{"compound": "Ru(10-11) with adsorbed cyclo-C(CH)CH(O)CHCCCH", "method": "rev-vdW-DF2", "d(C_ads–Ru_surf), shortest [Å]": 2.06, "d(O_ads–Ru_surf), shortest [Å]": 2.12, "maximum C–C bond distance in the adsorbate [Å]": 1.54, "intra-adsorbate C–O bond length [Å]": 1.47}